First-principles data

GaAuS2(010) surface (Cc, monoclinic), 4.2 Å thick; PBEsol; electron affinity (EA) 4.0 eV
Ga4N3P, (11-20)-oriented film, thickness t ≈ 8 Å (ordered-cell indices), As substitution at the outermost P sites; HSE06; electron affinity (EA) 3.9 eV